Within r²SCAN+rVV10, wurtzite GaN, 180° domain wall, (11-20) wall plane (the armchair inversion boundary, at -3% biaxial strain across the polar axis) (remark: not checked against measurements) is found to have a domain wall energy of 476.5 mJ/m², a domain-wall motion barrier per unit wall area of 407.4 mJ/m², an electric field at which the barrier to whole-wall motion vanishes at 0 K of 32 MV/cm and a change in polarization across the domain wall of 294.6 μC/cm².